Simulation summary

Formula; Symmetry; System; Functional; Remark; Result
Be4TeS3; P-43m; -; GGA-PBE; doubtful: it includes the strain energy of another functional's geometry; energy of mixing from BeTe and BeS in the F-43m structure 76.63 meV/atom
ZrVN; P4/nmm; -; r2SCAN meta-GGA; -; "elastic constant C33 442.3 GPa; elastic constant C44 136.5 GPa; Poisson's ratio (Hill average) 0.239; longitudinal speed of sound in a polycrystal 7.939 km/s; transverse speed of sound in a polycrystal 4.648 km/s; elastic Debye temperature 656.7 K"
Al₃AsSb₂; P3m1; uniaxial strain ε = +3% along [0001]; GGA-PBEsol; -; electron effective mass 0.08 electron masses
PdAuCu₆; Fm3̄m; -; PET-OMAD-S (machine-learned potential); -; formation energy -0.08 eV per atom